Simulation summary

O4TiV in C2221; DFT (HSE06); HSE06 starting-point band gap for G0W0: 1.59 eV